compound & symmetry & functional & unsigned quadrupole coupling constant (QCC) of Sb [MHz] & highest-frequency Sb NQR line [MHz] \\
\hline
orthorhombic Pd8GaSb2 (palladium gallium antimonide) & #71 & DFT (r2SCAN) & 44.4 & 12.6 \\